We ran PBE+D3(BJ) on a sheet of VSn3S8 [P-3m1] (1 layer) (remark: doubtful: the cell's symmetry or starting geometry may have kept it from a lower structure) and found that its density of states N(E) averaged over approximately E_F ± 0.2 eV is 0.330 states/eV per atom.

We ran DFT-PBEsol on the (001) surface of θ-CuGa2 [P4/mmm] (17.3 Å film) and found that its density of states N(E) averaged over approximately E_F ± 0.2 eV is 0.372 states/eV per atom.